Simulation summary

1. BaBi2F12 (barium bismuth fluoride) in P-1, triclinic, V_F^{0} center (site 5 of 6), 30-atom simulation cell: r2SCAN+D3(BJ) (remark: doubtful: a label or description may not fit the structure that was computed) mean outward shift of the defect site's first shell of neighbours 0.193 Å